Computed values

* Ti3WPd2 [Cmmm, No. 65]: optB86b-vdW mean density of states in a window of roughly ±0.2 eV centred on EF 0.975 states/eV per atom
* Ge3Sn3Se2Te4 [C2/m]: HSE06 formation energy from the elements -0.17 eV per atom
* ordered Ba0.25Ca0.75Te [Pm-3m, No. 221]: PBEsol+D3 ν_VRH 0.260, longitudinal acoustic velocity (polycrystalline average) 3.881 km/s, polycrystalline transverse sound velocity 2.210 km/s, ΘD (elastic) 226.4 K
* AcScTeO6 [P312, No. 149], +1% uniaxial strain parallel to [0001]: HSE06 minimum optical phonon frequency ω_min at the Γ point (imaginary modes negative) 103.3 cm^-1
* Ta3MnRh4 [I4/mmm, No. 139]: PBEsol elastic tensor component C13 200.9 GPa, elastic tensor component C33 406.7 GPa, elastic tensor component C44 134.0 GPa, highest spin moment of any atom 2.686 μB, ν_VRH 0.315, longitudinal acoustic velocity (polycrystalline average) 5.135 km/s
* ordered In0.75Ga0.25Se0.5S0.5 [R3m, No. 160]: r2SCAN+D3(BJ) formation energy from the elements -0.70 eV per atom
* LiCdPTe4 [I-4], -0.8% uniaxial strain along [110]: PET-OMat-S (machine-learned potential) E_strained − E_unstrained 0.069 meV atom⁻¹, σ_uniaxial (tensile > 0) -0.090 GPa
* NaCu3S2 [P-3m1, No. 164]: PBEsol hole eff. mass (directional harmonic avg.) 0.589 m0, shear modulus (VRH average) 12.43 GPa, Hill Young's modulus EH 32.06 GPa, elastic tensor component C11 53.95 GPa, elastic tensor component C12 26.30 GPa
* Cd2MgCaSe4 [P2/m, No. 10]: PBEsol minimum optical phonon frequency ω_min at the Γ point (imaginary modes negative) 34.81 cm^-1
* Sn3TaSe6Te2 [P2/m]: rev-vdW-DF2 atomic volume 28.0 Å³/atom
* CoRh2Pt [I-4m2]: PBEsol minimum optical phonon frequency ω_min at the Γ point (imaginary modes negative) 153.9 cm^-1
* yttrium arsenate (YAsO4) [I41/a, No. 88], using the ScAsO4 cell parameters: LDA theoretical minimum direct energy gap 4.952 eV